Calculated properties

We ran PET-OMat-S (machine-learned potential) on a (100)-oriented surface of ReTa in No. 65 (7.9 Å thick) and found that its surface energy is 3.37 J/m2.